Simulation summary

According to MACE-MPA-0 (machine-learned potential), hexagonal MoAlB₄ (P6/mmm) has a heat of formation of -0.22 eV atom⁻¹.